First-principles data

PET-MAD-S 1.6 (machine-learned potential) gives SnInAl2Cu2Sc2 [Cmmm] (biaxial ε_∥ = +0.75%, (100) plane) a V/N of 17.9 Å³ per atom.

r²SCAN predicts that ZrCrW [P-4m2] has a heat of formation of 0.05 eV atom⁻¹.

rev-vdW-DF2 predicts that Sn3S2Te4 [P3m1] (uniaxial ε_[11-20] = +4.5%, ε_⊥ = 0) has a nearest-neighbor distance averaged over all atoms of 2.822 Å, a minimum distance from Te to its nearest neighbors of 2.917 Å and a first-shell Te bond distance (max.) of 2.983 Å.

GGA-PBEsol predicts that IrPTe [P21/c] has a lowest q = 0 optical phonon frequency ν_opt (minus sign if imaginary) of 99.68 1/cm.